Computed values

DFT (r2SCAN) run on UPtGa [P6̄2m] finished: largest local moment = 2.24 μB, saturation magnetization = 0.00 T, absolute spin polarisation at the Fermi level = 0.0 %, energy by which FM order is favored over the best competing order = -33 meV per magnetic atom [expt.: saturation moment per atom 0.4 μB (Fe2P type, polycrystal, 4.2 K, spontaneous moment)]